Simulation summary

WC predicts that ordered Ta2.5Nb1.5Pt [#38] (remark: doubtful: it includes the strain energy of another functional's geometry) has a formation energy referenced to the Fmmm phases of Nb4Pt and Ta4Pt of 2.146 meV atom⁻¹.